Computed values

| compound | symmetry | system | method | remark | result |
|---|---|---|---|---|---|
| FrCs2I2Br | Cm | - | r²SCAN0 | - | theoretical minimum direct band gap 5.673 eV |
| K₂InCl₅ | #5 | - | mBEEF | - | volume 35.3 Å^3/atom |
| SnSeS4 | P2/m | - | PBE0 | - | theoretical band gap 2.29 eV |
| Ti₃Nb₃C₄N₂ | #99 | - | DFT (PBEsol) | - | incompressibility 302 GPa |
| TiAuAl | #194 | - | PET-OMat-S (machine-learned potential) | - | volume 16.5 Å^3/atom |
| Ta₁₀NbV | #12 | - | PET-OMat-S (machine-learned potential) | - | arithmetic mean of the Voigt and Reuss shear moduli 33.16 GPa; Young's modulus E in the Hill approximation 93.86 GPa; ν_VRH 0.415; longitudinal wave velocity of the polycrystalline aggregate 3.894 km s⁻¹; aggregate shear-wave velocity V_S 1.483 km s⁻¹; θ_D^el 191.4 K |
| ScSbV₂O₈ | #3 | - | PET-MAD-S 1.6 (machine-learned potential) | - | frequency of the lowest Γ-point optical mode (negative values denote imaginary frequencies) 23.54 cm^-1 |
| ordered Ga₀.₅Al₀.₅Sb | #31 | - | DFT-LDA | - | incompressibility 56 GPa |
| Zr₂MoAu | #123 | - | HSE06 hybrid DFT | without LO-TO splitting | top zone-centre optical mode 236 cm^-1 |
| Zr5Co | P4/mmm | +1.5% shear strain between [100] and [001] | EAM (force field) | without LO-TO splitting | top zone-centre optical mode 213 cm^-1 |
| LuScB₂O₆ | #148 | +1% uniaxial strain along [0001] | r2SCAN meta-GGA | - | volume 10.7 Å^3/atom |
| ordered Mg₀.₈Hg₀.₂O | #87 | - | DFT-LDA | - | conduction-band effective mass 0.29 m_0 |
| CdGaAlSe₃Te | #1 | on the lattice of CdInAlSe3Te | DFT (PBEsol) | - | theoretical minimum direct band gap 1.436 eV |
| Rb2LiMoF6 | Fm-3m | on the lattice of K2LiMoF6 | DFT (PBEsol) | - | highest spin magnetic moment among all atomic sites 1.870 Bohr magnetons |
| CsHO | #36 | -3% biaxial strain in the (001) plane | DFT-LDA | without LO-TO splitting | top zone-centre optical mode 2908 cm^-1 |
| Mo₆PtAl | #200 | - | PET-OMAD-S (machine-learned potential) | - | ΔE_f -0.22 eV per atom |
| LiY₂AuO₂Te₂ | #115 | +0.8% uniaxial strain along [100] | evGW0@r²SCAN | - | theoretical band gap 1.55 eV |
| Y3GeTe2 | P-3m1 | - | PET-OMAD-S (machine-learned potential) | - | elastic constant C44 53.90 GPa; ν_VRH 0.271; longitudinal wave velocity of the polycrystalline aggregate 4.258 km s⁻¹; aggregate shear-wave velocity V_S 2.388 km s⁻¹; θ_D^el 263.7 K |
| Ta₂FeCoPt₄ | #65 | - | PET-OMat-S (machine-learned potential) | - | volume 14.8 Å^3/atom |
| AuBiAs | P3m1 | - | r2SCAN meta-GGA | - | volume 23.6 Å^3/atom |
| CaTlInBr₄ | #8 | - | r²SCAN+rVV10 | - | ΔE_f -1.63 eV per atom |
| ordered Hg₀.₇₅Cd₀.₂₅S₀.₅Se₀.₅ | #35 | - | B1WC | doubtful: the run may have ended in a false, metastable or unconverged electronic or spin state | theoretical minimum direct band gap 0.208 eV |
| CsCaP | #129 | -1% biaxial strain in the (001) plane | r²SCAN+D4 | - | static k value 11.1 |
| LuMoN₃ | #40 | - | HSE06 hybrid DFT | without LO-TO splitting | top zone-centre optical mode 963 cm^-1 |